[HSE06] Pb2Mg4BaSi (space group P4/mmm, #123): density of states within about 0.2 eV of the Fermi energy = 0.196 states/eV per atom, Voigt–Reuss–Hill shear modulus = 26.35 GPa, VRH-averaged elastic modulus E = 65.44 GPa, C11 = 77.06 GPa, C12 = 22.44 GPa, C13 = 28.84 GPa
[LAK] SnGaSb (space group P-3m1, #164): density of states within about 0.2 eV of the Fermi energy = 0.016 states/eV per atom
[WC] Tl3BiTe4 (space group I4/mmm): density of states within about 0.2 eV of the Fermi energy = 0.502 states/eV per atom
[r2SCAN-L] MgPt3 (space group Pm-3m, #221) (remark: doubtful): density of states within about 0.2 eV of the Fermi energy = 1.002 states/eV per atom, average band velocity magnitude at EF = 3.939 10⁵ m/s